DFT results

* Br-passivated 2×1 Si(100) surface with each dimer atom capped by a single Br, one impact of a neutral 15 eV Ar atom, incident along the normal, aimed at a point 0.1 Å from the middle of the widest gap between the top atoms, on a line that passes 1.90 Å from Si 1.2 Å below the top and 0.15 Å from Si 2.5 Å below the top, slab at 0 K, depths below the host's highest atom, negative above it: r²SCAN molecular dynamics (remark: the total energy wasn't well conserved; one trajectory, not a mean) net potential-energy increase ΔE<sub>p</sub> after 49 fs 1.36 eV, net potential-energy increase ΔE<sub>p</sub> after 57.1 fs 1.61 eV, net potential-energy increase ΔE<sub>p</sub> after 76.8 fs 9.12 eV, net potential-energy increase ΔE<sub>p</sub> after 121.8 fs 10.56 eV, net potential-energy increase ΔE<sub>p</sub> after 289.8 fs 10.26 eV, net potential-energy increase ΔE<sub>p</sub> after 493.5 fs 5.92 eV
* clean W(100) surface, one impact of a neutral 25 eV He atom, normal impact, in-plane distance from the aim point 0.70 Å for outermost-layer W and 1.64 Å for W at depth 1.5 Å, sample at 0 K, depths referenced to the topmost host atom, negative outward: r²SCAN molecular dynamics (remark: one trajectory, not a mean) net potential-energy increase ΔE<sub>p</sub> after 77.2 fs 0.58 eV
* bare Cu(111), one impact of a neutral 35 eV Ar atom, incident along the normal, on a line that passes 0.71 Å from Cu at the top and 1.90 Å from Cu at the top, slab at 0 K, depths below the host's highest atom, negative above it: r²SCAN molecular dynamics (remark: one trajectory, not a mean) net potential-energy increase ΔE<sub>p</sub> after 160.3 fs 15.69 eV
* fluorinated m-HfO<sub>2</sub>(-111) (18.3 F/nm²), one impact of a neutral 35 eV Ar atom, incident along the normal, aimed at a point 0.1 Å from the highest Hf atom, on a line that passes 0.54 Å from F 1.8 Å above the top and 0.10 Å from Hf at the top, slab at 0 K, depths below the host's highest atom, negative above it: r²SCAN molecular dynamics (remark: one trajectory, not a mean) net potential-energy increase ΔE<sub>p</sub> after 1 fs 0.00 eV, net potential-energy increase ΔE<sub>p</sub> after 6 fs 0.14 eV, net potential-energy increase ΔE<sub>p</sub> after 11 fs 1.94 eV, net potential-energy increase ΔE<sub>p</sub> after 16.5 fs 10.17 eV, net potential-energy increase ΔE<sub>p</sub> after 19.1 fs 12.17 eV, net potential-energy increase ΔE<sub>p</sub> after 24.9 fs 6.37 eV
* restructured a-Si<sub>3</sub>N<sub>4</sub> with NH<sub>2</sub> and NH, recoil ejection of H from the surface, outward normal impulse on an outermost hydrogen atom bound to 1 surface nitrogen atom, recoil energy 5.724 eV, one trajectory in a 1.16 nm² simulation cell at 0 K: r²SCAN molecular dynamics (remark: a learned potential made the glass) net potential-energy increase ΔE<sub>p</sub> after 1.74 fs 1.98 eV, net potential-energy increase ΔE<sub>p</sub> after 4.16 fs 4.21 eV, net potential-energy increase ΔE<sub>p</sub> after 8.98 fs 5.04 eV, net potential-energy increase ΔE<sub>p</sub> after 16.58 fs 5.11 eV, net potential-energy increase ΔE<sub>p</sub> after 24.5 fs 5.08 eV
* initially bare TiN(100), then modified (N replaced by O: 5.6 per nm²), recoil ejection of O from the surface, T = 0 K, cell area A = 0.71 nm², E<sub>recoil</sub> = 9.549 eV, outward and ⊥ surface, O bound to 5 substrate Ti atoms, height −0.16 Å relative to the topmost atom, single trajectory: r²SCAN molecular dynamics net potential-energy increase ΔE<sub>p</sub> after 5.07 fs 0.50 eV, net potential-energy increase ΔE<sub>p</sub> after 10.37 fs 1.71 eV, net potential-energy increase ΔE<sub>p</sub> after 15.19 fs 3.08 eV, net potential-energy increase ΔE<sub>p</sub> after 21.84 fs 4.86 eV, net potential-energy increase ΔE<sub>p</sub> after 29.98 fs 6.32 eV, net potential-energy increase ΔE<sub>p</sub> after 38.12 fs 7.23 eV
* clean Pt(111) surface, one impact of a neutral 6.8 eV Xe atom, incident at 30° from the normal, on a line that passes 0.39 Å from Pt at the top and 0.99 Å from Pt 2.3 Å below the top, slab at 0 K, depths below the host's highest atom, negative above it: r²SCAN molecular dynamics (remark: one trajectory, not a mean) net potential-energy increase ΔE<sub>p</sub> after 1.3 fs -0.06 eV, net potential-energy increase ΔE<sub>p</sub> after 24 fs -0.11 eV, net potential-energy increase ΔE<sub>p</sub> after 44.4 fs -0.08 eV, net potential-energy increase ΔE<sub>p</sub> after 65 fs 0.28 eV, net potential-energy increase ΔE<sub>p</sub> after 87 fs 2.44 eV, net potential-energy increase ΔE<sub>p</sub> after 97.5 fs 4.29 eV
* Si0.5Ge0.5(100)-(2×1), with one H on each dimer atom, then modified (H replaced by F: 1.6 per nm²), recoil ejection of F from the surface, outward normal impulse on an outermost fluorine atom bound to 1 surface silicon atom, recoil energy 6.783 eV, one trajectory in a 1.22 nm² simulation cell at 0 K: r²SCAN molecular dynamics net potential-energy increase ΔE<sub>p</sub> after 6.78 fs 1.56 eV, net potential-energy increase ΔE<sub>p</sub> after 14.9 fs 3.17 eV, net potential-energy increase ΔE<sub>p</sub> after 23.9 fs 4.25 eV, net potential-energy increase ΔE<sub>p</sub> after 35.9 fs 5.09 eV, net potential-energy increase ΔE<sub>p</sub> after 49.4 fs 5.55 eV, net potential-energy increase ΔE<sub>p</sub> after 65.9 fs 5.56 eV